{"compound": "marcasite-type FeSe2", "method": "BLYP", "spin contribution to the Fe magnetic moment [μ_B]": 0.00}